Simulation summary

formula	space group	method	remark	result
vanadyl molybdate	P4/n, no. 85	Boltzmann equation in r²SCAN+U+rVV10	without scattering by spins	smallest principal value of the r2SCAN+U+vdW lattice thermal conductivity tensor at 300 K 2.93 W/m-K; lattice thermal conductivity anisotropy ratio κ_max/κ_min at 300 K (dispersion-corrected r2SCAN+U) 2.45; average κL at 300 K (r2SCAN+U+vdW) 5.75 W/m-K
Dy4SnTe3	R-3m	r²SCAN+rVV10	-	K0 65 GPa
Au4CaSi2	Cmmm, no. 65	r2SCAN meta-GGA	-	formation energy from the elements -0.42 eV per atom
Ga2LaRh	Cmmm, no. 65	Meep, on r²SCAN	-	contrast of the reticle's dense line/space pattern 93.9 %; best focus (BF) difference between two pitches on the photomask 7.9 nm